Computed values

formula, case, functional, remark, Co 2p3/2 relative binding energy (substrate line set to zero) [eV]
clean Co(0001) surface, "surface Co atom (bonded to 9 Co, and to C of the adsorbate; level with the adsorbate-free surface's top heavy atom; one of 2 alike) beside the adsorbed product of the step ZnEt2 → ZnEt* + Et*, coverage 1.19 per nm²", RPBE ΔSCF on r²SCAN+rVV10 geometries, "its lab check passed, but had no case like this; the product may have lower forms; about the mean of a spin-split line", -0.12